Computed values

Calculations on Bi$_{4}$Cd$_{2}$SiSn [I$\bar{4}$2m] with SG4 yield a formation energy of 0.25 eV/atom.
Calculations on Mo2SSe3 [C2/m] with BEEF-vdW yield a formation energy of -0.70 eV/atom.
Calculations on Cs$_{2}$ZrCl$_{6}$ (cesium zirconium chloride) [P$\bar{3}$m1] with r2SCAN+rVV10 yield a formation energy of -2.40 eV/atom. In the lab, Cs2ZrCl6 (Fm-3m) shows a formation enthalpy of -1992 kJ/mol (298 K).
With MS-PBEl, we obtain for C$_{2}$TaTi$_{2}$V [Cm] a formation energy of -0.54 eV/atom.